Simulation summary

r²SCAN gives orthorhombic Nb₆Si₅ [#72] a square root of the Fermi-surface average of v_F² of 2.76 10⁵ m/s, a plasma frequency ωp along a of 2.50 eV, an ωp,b of 2.01 eV and a ħω_p,c of 2.94 eV. r²SCAN gives orthorhombic Sc₃MnC₄ [#71] a rigidity modulus of 133 GPa and a Young's modulus of 315 GPa.